Computed values

When N on Si's site near the interface of pseudomorphic Si0.75Ge0.25 on Si(001) (3.1 Å into the Si0.75Ge0.25 from interface 1, site bonded to 4 Si) is calculated with r²SCAN (remark: one site in one model; the same calculation in HSE06 missed its lab check), the E(0/-1) − E_V, with E_V of Si0.75Ge0.25 is 0.38 eV. We ran TASK on a Ge vacancy near the SiO2/Si0.75Ge0.25(110) interface (Si0.75Ge0.25 strained to Si) (2.8 Å into the Si0.75Ge0.25 from interface 1, site bonded to 4 Si) (remark: one site in one model; the defect moves or rebonds away from this site; its rebonding leaves an atom further out short of a bond; not converged with the cell's size; the same calculation in HSE06 missed its lab check) and found that its E(-1/-3) − E_V, with E_V of Si0.75Ge0.25 is 0.72 eV.